Calculated properties

Compound, Space group, System, Theory, Remark, Result
wurtzite AlN, P63mc, "Ga on Al's site next to a vacancy of N, net spin 1 μB at charge 0 and 0 μB at charge -1, in a metastable form at charge 0", hybrid DFT (HSE06), such values missed their lab check, "relaxation energy (charge 0, from the geometry of charge -1) 0.80 eV; Huang Rhys factor (charge 0, from the geometry of charge -1) 15; effective phonon energy (charge 0, along the 0/-1 configuration coordinate) 44 meV; relaxation energy (charge -1, from the geometry of charge 0) 0.77 eV; Huang Rhys factor (charge -1, from the geometry of charge 0) 14; effective phonon energy (charge -1, along the 0/-1 configuration coordinate) 46 meV"
the second transition state in the aqueous cleavage of the Si-Si bond of SiH3-SiH3 (a cluster model of silicon) by NH2O⁻, -, "3 further explicit waters, etchant at 1 mol/L, associative path; at this point: Si-O forms and Si-Si breaks", ωB97M-V/SMD//B3LYP-D4, the vibrations don't confirm a saddle, Si-Si Wiberg bond order (bond to the leaving group) 0.06; intrinsic atomic orbital charge on the central Si 0.98 e; intrinsic atomic orbital charge on the leaving Si -0.28 e
OH-terminated amorphous SiO2 (4.1 OH nm⁻²), -, "F atom (in F2Ge; bonded to Ge; one of 2 alike) of the adsorbed product of the step O-H* + O-GeF3* → (O)2GeF2* + HF (earlier: GeF4 binds at O-H and loses F as HF), adsorbate coverage of 0.69 per nm²", HSE06 ΔSCF on r²SCAN+rVV10 geometries, "not checked against measurements; one small patch, and a learned potential made the glass; the surface is metastable, as it has a lower form; the product may have lower forms", core-level F 1s binding-energy shift (relative to F bonded to Ge in gaseous GeF4) -1.08 eV
a-InGaZnO4 with interstitial F, -, "site where it relaxes to a fluoride ion in charge state -1, d(F–In) = 2.10, 2.32 Å, d(F–Zn) = 2.24 Å, EF = E_CBM, μ_F = ½E(F2)", DD-PBE0, a learned potential made the glass; not checked against measurements; one site in one model; includes a lasting rearrangement of the glass, formation energy (charge -1) -3.87 eV
non-crystalline Ga2O3, -, "O atom (bonded to 3 Ga; 3.56 Å from the defect) at interstitial H (charge +1; as a hydroxyl; nearest metals Ga at 2.3 Å, Ga at 2.6 Å, Ga at 2.7 Å, Ga at 2.7 Å and Ga at 2.9 Å)", DFT (r2SCAN), "not checked against measurements; a learned potential made the glass; without the cell's charged background, about 0.2 eV higher per unit of positive charge; with the core hole its sign may differ", initial-state O 1s binding-energy shift (relative to its element's mean in the defect-free film) -0.06 eV; initial-state O 1s binding-energy shift (relative to the same atom without the defect) 0.12 eV
N on O's site near the interface of monoclinic HfO2(001) on amorphous SiO2, -, "m-HfO2, d = 0.5 Å from interface 2, site with 2 Hf and 1 Si neighbours", hybrid DFT (HSE06), one site in one model; involves a charge at which the stack's own anions bond to each other; this method missed its lab check; includes rebonding, mass-weighted displacement ΔQ between the charge states (+1/0) 13.4 amu^½ Å
F-43m SiGe containing 7.3×10²⁰ cm⁻³ of Zn_Ge defects (3.12% of Ge sites), -, "chemically ordered alloy, periodic neutral impurities, r2SCAN lattice of the undoped host, spin-orbit coupling neglected", HSE06 on r²SCAN geometries, not checked against measurements, shift of the valence band edge on doping (aligned at the host's cores) 0.300 eV; spectral weight kept by the valence band edge 85 %; share of the valence band edge on Zn 6.3 %; shift of the conduction band edge on doping (aligned at the host's cores) 0.082 eV; spectral weight kept by the conduction band edge 98 %; share of the conduction band edge on Zn 0.8 %
Al(CH3)Cl* on Al-terminated NiAl(100), -, -, optB88-vdW//rev-vdW-DF2, the same calculation in rev-vdW-DF2 missed its lab check, "formation energy (against Al(s), CH4(g), HCl(g) and H2(g)) -2.26 eV"
"near-interface dangling-bond defect on a C atom bonded to three Si atoms, in SiO2 on the polar (0001)/(000-1) surfaces of 4H-SiC", -, "0.8 Å into the 4H-SiC from interface 2, the C face, (000-1), of 4H-SiC against SiO2, total charge 0, reaction: C• + HCl → C-Cl + H", HISS, one path at one site in one model; not checked against measurements, reaction energy from separated reactants to separated products 2.87 eV
H-terminated Ge(100)-(2×1) (one H per dimer atom), -, "etch step (*Ge)2(*GeH)Ge(OCH3) + H2O(g) → (*Ge)2Ge(OCH3)(OH) + *GeH2 (H2O breaking the Ge-Ge dimer bond), 1.28 nm² surface cell", r²SCAN+rVV10, not checked against measurements, adsorption energy before reaction (negative if bound) -0.44 eV; reaction energy (from the separated reactants to the product) -0.17 eV
[Mn(H2O)6]³⁺(aq) + NO3⁻(aq) ⇌ [Mn(HNO3)(OH)(H2O)4]²⁺(aq) + H2O, -, "ligand, in any protonation state: nitrate", ωB97M-V/C-PCM//B3LYP-D4 with no outer waters, the same calculation in ωB97M-V/SMD missed its lab check, log10 of the binding constant at 25 °C 10.8
m-hafnium oxide, -, "complex formed by oxygen-site nitrogen and hafnium-site titanium, charge 0, spin 1/2, on the O site with 3 Hf at a mean 2.08 Å, about C1 symmetry, nucleus: Hf with 6 O at 2.02 to 2.27 Å and 1 N at 2.22 Å, 2.22 Å from the atom with the most spin", hybrid DFT (HSE06), hardly checked against measurements for such a metal; this charge is never the stable one; the isotropic part lacks core polarization, principal ¹⁷⁷Hf hyperfine value (smallest in size) -15.4 MHz; principal ¹⁷⁷Hf hyperfine value (middle in size) -15.9 MHz; principal ¹⁷⁷Hf hyperfine value (largest in size) -17.3 MHz
amorphous ternary oxide containing gallium and zinc in a mole ratio of 5 to 1, -, "Ga atom (neighbours O at 1.81, 1.83 and 1.85 Å; H at 1.67 Å; nearest metal Ga at 2.83 Å; 1.67 Å from the defect) at an O vacancy holding two H (charge +2; as one H on metal and a hydroxyl; the missing O was bonded to 3 Ga; nearest metals Ga at 1.8 Å, Ga at 1.8 Å, Ga at 2.5 Å, Ga at 3.3 Å and Ga at 3.4 Å)", LAK on r²SCAN geometries, such values missed their lab check; a learned potential made the glass, quadrupole coupling C_Q of ⁷¹Ga -15.6 MHz; field-gradient asymmetry η 0.11
"Al vacancy near the SiO2/Al0.25Ga0.75N interface, polar faces of Al0.25Ga0.75N", -, "depth 5.9 Å into Al0.25Ga0.75N from interface 1 (metal-face Al0.25Ga0.75N(0001)/SiO2 interface), bonded to 4 N", HISS, one site in one model; a metastable level in HSE06; the defect moves or rebonds away from this site; not converged with the cell's size; an unsure charge correction; the same calculation in HSE06 missed its lab check, transition level above valence band of Al0.25Ga0.75N (+3/+2) 1.43 eV
amorphous ternary oxide containing indium and zinc in a mole ratio of 1 to 1, -, "In atom (bonded to 6 O; 3.35 Å from the defect) at an O vacancy with one H 2.2 Å away (charge -1; as H on metal; the missing O was bonded to 2 In and 1 Zn; the metals nearest to the vacant site are In at 1.6 Å, In at 1.8 Å, Zn at 2.3 Å, In at 3.2 Å and In at 3.3 Å)", DFT (r2SCAN), "not checked against measurements; a learned potential made the glass; the structure isn't a minimum in HSE06; it may ionize in a larger cell; metals trap two of the electrons, and in HSE06 such forms are almost never as stable as charge +1; without the cell's charged background, about 0.2 eV higher per unit of positive charge; with the core hole its sign may differ", initial-state In 1s binding-energy shift (relative to its element's mean in the defect-free film) -0.08 eV; initial-state In 1s binding-energy shift (relative to the same atom without the defect) -0.22 eV
a Ge dangling bond (backed by two Ge and one O) with Sb in place of the Ge near the interface of HfO2 on Ge(001), -, "0.3 Å into the Ge from interface 2, the lower (001) face of Ge against HfO2", hybrid DFT (HSE06), one site in one model; shallow levels aren't counted, stable charge across the gap of Ge 0.00 e
Ga dangling bond with three N back-bonds plus an added Cl atom near the interface between SiO2 and GaN(1-100), -, 0.6 Å from interface 1 on the GaN side, hybrid DFT (HSE06), one site in one model; a metastable level; a lower structure may be missing; the passivant also bonds to other atoms; its depth differs with its charge; this method missed its lab check, transition level above valence band of GaN (+2/+1) 0.24 eV
gallium nitride (GaN), -, "complex formed by gallium-site manganese and the gallium vacancy, charge +1, spin 2, about C1 symmetry, nucleus: N with 3 Ga at 1.93 Å, 5.13 Å from the atom with the most spin", r²SCAN on HSE06 geometries, a state with opposed spins is lower; the ground state is unsure, quadrupole coupling eQVzz/h of ¹⁴N 3.56 MHz; net spin on the atom (in its Voronoi cell) 0.767 electrons
H-terminated Si(100)-(2×1) (one H per dimer atom), -, "band of the bend of CH bonded to two C and Hf (mixed with the C-C stretch of CH bonded to two C and Hf; the 2nd highest in wavenumber of 6 such; 3 modes per cell) at the reacting site after the step Si-H* + Hf(MeCp)2Me(OMe) → Si-Hf(MeCp)2(OMe)* + CH4, cell area 1.2 nm²", DFT (PBEsol), not checked against measurements; the product may have lower forms, "infrared intensity (per cell, field normal to the surface) 0.5 km/mol"
"elementary step CH2OH* → HCHO* + H* on the Al/Cu-terminated η2-CuAl(001) surface, with cell axes ordered b < c < a", -, -, r²SCAN+rVV10//rev-vdW-DF2, not checked against measurements, reaction energy (each species adsorbed separately) -0.23 eV
reaction Pt(C2H4)(CO)2(g) + e⁻ → Pt(CO)2(g) + C2H4⁺(g) + 2e⁻, -, -, CCSD(T)//ωB97X-D3(BJ), not checked against measurements, thermochemical threshold energy at 0 K 11.48 eV
the transition state of the gas-phase insertion VCl4 + SiF2 → V(SiClF2)Cl3, -, doublet path, ωB97X-D3(BJ), -, V-Cl distance (breaking bond) 2.14 Å; V-Cl Mayer bond order (breaking bond) 1.11; V-Si distance (forming bond) 3.52 Å; V-Si Mayer bond order (forming bond) 0.10; Si-Cl distance (forming bond) 3.04 Å; Si-Cl Mayer bond order (forming bond) 0.11
InGaAs2, -, "recoiling In atom, CuAu-ordered zinc blende structure, bonded to 4 As, 144-atom cell at 0 K, kicked along [-0.52 -0.3 1], 24° from pointing at a bonded neighbour, on a line that passes 1.1 Å from the As atom 2.4 Å ahead, one trajectory after a recoil of 17.2 eV", r²SCAN molecular dynamics, -, time of the highest potential energy 220.5 fs; distance of the struck atom from its site (at the highest potential energy) 3.32 Å; closest As-As approach in the cell 2.21 Å; closest As-Ga approach in the cell 2.25 Å; closest As-In approach in the cell 1.89 Å; closest Ga-Ga approach in the cell 3.41 Å
orthorhombic Pmc2₁ MgZnO2 with Ga at 1.3×10²¹ cm⁻³ on 6.25% of Mg sites, -, "ordered-alloy model, periodic arrangement of neutral dopant atoms, cell size and shape as in the undoped r2SCAN bulk", DFT (r2SCAN), the same calculation in HSE06 missed its lab check, change from spin-orbit coupling in the optical effective mass (undoped host with as many electrons in rigid bands) 0.0 %
3C-SiC, F-43m, "Al on Si's site next to Al on Si's site, in its lowest form at each charge", HSEsol, the pair may not be bound; not checked against measurements, "relaxation volume (charge -2, Fermi level at the valence band top) 7.8 Å³; relaxation volume (charge -2, Fermi level at the conduction band bottom) 8.6 Å³; slope of the formation energy with tensile biaxial strain in the (001) plane (charge -2, Fermi level at the valence band top, minimum over orientations) -155 meV/%; slope of the formation energy with tensile biaxial strain in the (001) plane (charge -2, Fermi level at the valence band top, maximum over orientations) -143 meV/%; slope of the formation energy with tensile strain under uniaxial stress along [110] (charge -2, Fermi level at the valence band top, minimum over orientations) -82 meV/%; slope of the formation energy with tensile strain under uniaxial stress along [110] (charge -2, Fermi level at the valence band top, maximum over orientations) -71 meV/%"
Ta(110) with 3.3×10¹⁴ F/cm² on its terrace, -, "etch step *TaO + *F → TaOF(g) (the Ta is an adatom, and takes F from the terrace), 1.23 nm² surface cell", RPBE//r²SCAN+rVV10, not checked against measurements, "reaction energy (to the separated products) 3.73 eV; reaction energy (to the adsorbed products, before desorption) -0.40 eV; desorption energy of the gaseous product 4.13 eV; reaction energy (to the adsorbed product in its lowest form found) -1.02 eV; desorption energy of the gaseous product (from its lowest adsorbed form found) 4.75 eV"
Sn on In's site with added F near the interface of amorphous HfO2 on amorphous In2O3, -, 6.6 Å into the amorphous In2O3 from interface 1, TASK, one site in one model; shallow levels aren't counted; the passivant doesn't stay bonded at the defect; includes a wider rearrangement of the stack, stable charge with the Fermi level at the VBM of amorphous In2O3 2 e; stable charge with the Fermi level at the CBM of amorphous In2O3 0.00 e
aqueous reaction of water with the GeSe model cluster GeH2(OH)-SeGeH3 that breaks the Ge–Se bond, -, "direct pathway with no adduct intermediate, in pure water, 3 extra water molecules treated explicitly", LC-ωPBE-D3(BJ)/SMD//B3LYP-D4, this method missed its lab check, "Gibbs energy of the reactant complex relative to the separated reactants (25 °C) 14.2 kJ/mol; Gibbs energy of the transition state relative to the separated reactants (Ge-O forms, Ge-Se breaks and H transfer, 25 °C) 74.2 kJ/mol; Gibbs energy of the product complex relative to the separated reactants (25 °C) 56.9 kJ/mol"
a free-standing (110) film of 4 cation layers cut from α-PbO2-type (Pbcn) GeO2, -, "indexed on a 4.3 × 5.3 × 4.8 Å cell, with 2 H2O taken up on each face per 33 Å² cell", r²SCAN on r²SCAN+rVV10 geometries, the same calculation in r2SCAN+rVV10 missed its lab check, "surface energy (mean of both faces, relative to the crystal and free H2O at 0 K) -0.43 J/m2; energy change from the bare film (per H2O taken up, negative if favorable) -1.905 eV"
reaction of H3PO4 with NbO(OH)2–ONbO(OH)2 (model compound for Nb2O5) that cleaves the Nb–O linkage in aqueous solution, -, "alternative path (not the lowest found) with the incoming ligand adding to the metal first, 3 extra explicit waters, 1 M etchant", r²SCAN-D4/SMD//B3LYP-D4, "this method missed its lab check; rough, as a constrained structure stands in for a saddle; the metal has fewer neighbors than in many solids, so may react far more easily than its film; the metal may hold too few waters; ωB97M-V's barriers on metals are below measured ones; forms with a further bridge, which can be much lower, were left out", Gibbs energy barrier at 25 °C (largest rise from the reactants or any minimum reached first) 43.6 kJ/mol
gaseous Y(OH)(OEt)2, -, name: diethoxo(hydroxo)yttrium, binary-encounter-Bethe (BEB) theory on Hartree-Fock orbitals with an ωB97M-V threshold, not checked against measurements, "electron-impact ionization rate coefficient (Maxwellian electrons, kT = 2 eV) 4.3e-16 m³/s; electron-impact ionization rate coefficient (Maxwellian electrons, kT = 3 eV) 3.5e-15 m³/s; electron-impact ionization rate coefficient (Maxwellian electrons, kT = 5 eV) 2.4e-14 m³/s; electron-impact ionization rate coefficient (Maxwellian electrons, kT = 10 eV) 1.3e-13 m³/s"
VSi2, P6222, "N trapped at a vacancy of Si, N next to 1 Si and 3 V, including the vacancy's formation, N taken from NH3 with release of H2, removed Si referred to the pure element", r²SCAN+rVV10 on rescaled r²SCAN geometries, not checked against measurements, solution energy (without zero-point energy) 3.53 eV; solution energy (with zero-point energy from r2SCAN) 3.10 eV